DD-RSH-CAM gives the Ge(P) defect in zinc-blende InP (F-43m, cubic) (remark: this method missed its lab check) an acceptor ionization energy (−/0) of 0.46 eV and a (−/0) acceptor level below the conduction band of 0.99 eV. In experiments on InP (zincblende, F-43m), the defect level above the valence band is 210 meV, or 0.21 eV (for Ge, deep acceptor) and the defect level above the valence band is 210 meV (for Ge, acceptor).

rev-vdW-DF2 gives P adlayer on the Si-terminated t-MoSi2(112) surface (1.24 nm² cell) (remark: not checked against measurements; the surface itself rearranges; at best metastable in rev-vdW-DF2; may be far too high, as forms that rebuild the surface were set aside) an integral formation energy per adsorbate at 16.9 nm⁻², PH3(g)/H2(g) references of -0.21 eV.

DD-PBE0 gives F on O's site in amorphous InGaZnO4 of low density (5.24 g/cm³) (at an O site originally bonded to Zn at 1.86 Å, Zn at 1.89 Å, In at 2.05 Å) (remark: a learned potential made the glass; not checked against measurements; one site in one model; includes a lasting rearrangement of the glass) a (−/+) transition level below the conduction band of -0.16 eV.

rev-vdW-DF2 predicts that Cu(111) with H at the transition state for inward diffusion (the most weakly bound atom of an adsorbed layer of 15.8 H atoms/nm² (8 per cell), with the others left on the surface, between its most stable site on the surface and that up to 2.15 Å deep) has a wavenumber ν̃ of the lower of two localised H modes across the path in a static lattice of 1563 cm⁻¹ and a H vib. freq. (fixed host, higher of 2 modes ⊥ to path) of 1593 cm⁻¹.

r²SCAN+rVV10 predicts that a 3-atom Pt cluster on the bare, p(2×2)-reconstructed Ge(100) surface with buckled dimers (lowest form found, including any reaction with the surface) (remark: an atom lies within the surface; it reacts with the surface, and a lower structure may well be missing) has a d_min(Pt-Pt) in the cluster of 2.75 angstrom, a d_min to surface Ge of 2.33 angstrom, a Q_Bader of the cluster of -2.23 e, a Hirshfeld net spin population N↑ − N↓ of the cluster of 0.1 μB and an E_adh (vs. isolated cluster at its as-adsorbed geometry, positive if bound) of 13.35 eV.

B2GP-PLYP-D3(BJ)//ωB97X-D3(BJ) predicts that the gas-phase dissociation ZrCl4(NMe3) → ZrCl4 + NMe3 (remark: not checked against measurements) has a BDE at 0 K of 1.14 eV.

RPBE + transition-state theory with r²SCAN vibrations gives the V(Pt) defect in Pt-Al compound PtAl (P213, cubic) (remark: the same calculation in r2SCAN missed its lab check on diffusion in compounds) a log10 of the defect diffusion coefficient in cm²/s at 300 °C of -19.2.

r²SCAN+rVV10 predicts that the reaction Al(CH3)3(g) → Al(CH3)2* + CH3* (dissociative adsorption; Al(CH3)2 goes to the As atom and CH3 to the Ga atom) at two bonded surface atoms (bare Ga and bare As) on clean GaAs (110) facet (1.35 nm² cell) (remark: this method missed its lab check on barriers) has a barrier height referenced to the adsorbed state of 0.25 eV, a TS energy vs. separated reactants of -0.98 eV and a reverse barrier of 0.33 eV.